Compound & Space group & Method & Volume [A^3/atom] \\
\hline
tetragonal Na2La2Si3O10 & I4/mmm, tetragonal & PBEsol & 10.7 \\